## trigonal CdSe in #154
HSE06+D3 results
calculated bandgap: 1.30 eV
experiment: CdSe (phase not stated): band gap = 1.74 eV (bulk, direct)

## K2BaO2 in P-3m1
r2SCAN results
shear elastic modulus: 19 GPa
E: 49 GPa

## monoclinic AgTa3O8 in #14
r2SCAN results
bulk modulus B_0: 143 GPa

## monoclinic Mg2TeO5 in #15
HSE06 results
formation energy per atom: -1.96 eV per atom